Computed values

Q: What does PBEsol+DMFT give for VGeO4 [I41md, No. 109]?
A: The theoretical electronic band gap is 0.54 eV.

Task: estimate the PBEsol+DMFT result for the (100) surface of NiW2P3 [C2/m, No. 12] (d_slab = 6.1 Å).
Answer: long-time d-shell moment in the paramagnet (maximum over sites) 0.142 μ_B, max. instantaneous d moment 1.026 μ_B and mass enhancement m*/m 1.090

Q: What does HSE06 hybrid DFT give for a neutral vacancy on the Sb sublattice in InBa3Sb2O9 [P-3m1, No. 164] (45 atoms per supercell, pure elements as reference) (remark: doubtful: it includes the strain energy of another functional's geometry)?
A: The E_f is 6.17 eV.

Q: What does DFT (PBEsol) give for the (010) surface of ordered Mg0.5Zn0.5S [Pmc21, No. 26] (d_slab = 13.5 Å)?
A: The electron affinity (EA) is 3.48 eV.